IrInGe [Pnma, No. 62] by r²SCAN → permittivity at 633 nm (ε1) 2.2, permittivity at 633 nm (ε2) 15
Zr₂Pd₂P₃ [C2/m, No. 12] by r²SCAN → permittivity at 633 nm (ε1) 3.3, permittivity at 633 nm (ε2) 19
La₂YZrP₄ [P2/m, No. 10] by r²SCAN → permittivity at 633 nm (ε1) 10, permittivity at 633 nm (ε2) 9.3
Ni3Cu2Zn2 [C2/m] by r²SCAN → permittivity at 633 nm (ε1) -8.9, permittivity at 633 nm (ε2) 20
bcc W by r²SCAN → permittivity at 633 nm (ε1) 6.1, permittivity at 633 nm (ε2) 25
TaV₃Mn₄ [Pmmm, No. 47] by r²SCAN → permittivity at 633 nm (ε1) 6.7, permittivity at 633 nm (ε2) 19
Ga₂BiAs [R3m, No. 160] by r²SCAN+rVV10 → permittivity at 633 nm (ε1) 12, permittivity at 633 nm (ε2) 13
ScNi₄Cu₂ [I4/mmm, No. 139] by r²SCAN → permittivity at 633 nm (ε1) -6.4, permittivity at 633 nm (ε2) 26
Ag₂ZnSnTe₃S [Cm, No. 8] by r²SCAN+rVV10 → permittivity at 633 nm (ε1) 8.6, permittivity at 633 nm (ε2) 3.9
VNi6Cu2 [P-62m] by r²SCAN → permittivity at 633 nm (ε1) -7.1, permittivity at 633 nm (ε2) 29
Ti₃GaAl₂ [Cmmm, No. 65] by r²SCAN → permittivity at 633 nm (ε1) 1.7, permittivity at 633 nm (ε2) 17
NbRh₄Ga₃ [Pmma, No. 51] by r²SCAN → permittivity at 633 nm (ε1) 6.0, permittivity at 633 nm (ε2) 19
YAg6Al6 [Immm] by r²SCAN → permittivity at 633 nm (ε1) -9.0, permittivity at 633 nm (ε2) 29
Ag₃Sn [P6̄m2, No. 187] by r²SCAN → permittivity at 633 nm (ε1) -21, permittivity at 633 nm (ε2) 9.2
Ag₂Au₈Ge [P4/mmm, No. 123] by r²SCAN → permittivity at 633 nm (ε1) -15, permittivity at 633 nm (ε2) 5.9
HfV₃C₂As₂ [P3m1, No. 156] by r²SCAN → permittivity at 633 nm (ε1) -1.4, permittivity at 633 nm (ε2) 19